Simulation summary

## BaMo₂O₂(P₂O₇)₂ (space group P2₁/c)
r²SCAN+U results
crystallographic density D_x: 3.84 g/cm³
energy above the lowest-energy combination of other phases: 6 meV per atom

## MnNS (113̄) (space group C2/m)
r²SCAN+rVV10 results
surface energy: 0.4 J/m2